First-principles data

Within r2SCAN, with independent particles, monoclinic Fe$_{4}$Ge$_{3}$As (space group Pm, monoclinic) (gap: HSE06, wavelength: 248, period: 100, width: 30, height: 150) is found to have a film's refractive index n at 248 nm of 2.52 and a film's extinction coefficient k at 248 nm of 2.79.

Within PBEsol, with independent particles, hexagonal BaHgSn (space group P6$_{3}$/mmc, hexagonal) (gap: HSE06, wavelength: 248, period: 100, width: 30, height: 150) is found to have a film's refractive index n at 248 nm of 1.49 and a film's extinction coefficient k at 248 nm of 2.15.

Within PBEsol, with independent particles, monoclinic Ti$_{6}$In$_{2}$O (space group C2/m, monoclinic) (gap: HSE06, wavelength: 248, period: 100, width: 30, height: 150) is found to have a film's refractive index n at 248 nm of 1.92 and a film's extinction coefficient k at 248 nm of 2.33.

Within r2SCAN with the gap of G₀W₀@r2SCAN, with independent particles, orthorhombic CuMgVO$_{4}$ (space group Cmcm, orthorhombic) (gap: G0W0, wavelength: 248, period: 100, width: 30, height: 150) is found to have a film's refractive index n at 248 nm of 1.79 and a film's extinction coefficient k at 248 nm of 0.57.

Within r2SCAN+U with the gap of HSE06, with independent particles, monoclinic Na$_{17}$Fe$_{5}$O$_{16}$ (space group Cm, monoclinic) (gap: HSE06, wavelength: 248, period: 100, width: 30, height: 150) is found to have a film's refractive index n at 248 nm of 2.24 and a film's extinction coefficient k at 248 nm of 0.45.

Pd2CuCd (space group P4/mmm) (gap: HSE06, wavelength: 248, period: 100, width: 30, height: 150) was studied in PBEsol, with independent particles, where its film's refractive index n at 248 nm equals 1.58 and its film's extinction coefficient k at 248 nm equals 1.81.

Th3UN6 (space group R-3) (gap: own, wavelength: 248, period: 100, width: 30, height: 150) was studied in r2SCAN, with independent particles, where its film's refractive index n at 248 nm equals 2.77 and its film's extinction coefficient k at 248 nm equals 1.70.

orthorhombic Ca$_{2}$NiGaO$_{5}$ (space group Ima2, orthorhombic) (gap: HSE06, wavelength: 248, period: 100, width: 30, height: 150) was studied in r2SCAN, with independent particles, where its film's refractive index n at 248 nm equals 2.00 and its film's extinction coefficient k at 248 nm equals 0.45.

alpha-manganese molybdate (space group C2/m, monoclinic) (gap: HSE06, wavelength: 248, period: 100, width: 30, height: 150) was studied in r2SCAN+U with the gap of HSE06, with independent particles, where its film's refractive index n at 248 nm equals 2.54 and its film's extinction coefficient k at 248 nm equals 0.13.

rhombohedral Mg$_{3}$IrO$_{6}$ (space group R$\bar{3}$, rhombohedral) (gap: own, wavelength: 248, period: 100, width: 30, height: 150) was studied in r2SCAN, with independent particles, where its film's refractive index n at 248 nm equals 1.99 and its film's extinction coefficient k at 248 nm equals 0.31.

tetragonal lead titanate (gap: HSE06, wavelength: 248, period: 100, width: 30, height: 150) was studied in PBEsol with the gap of HSE06, with independent particles, where its film's refractive index n at 248 nm equals 3.58 and its film's extinction coefficient k at 248 nm equals 0.84.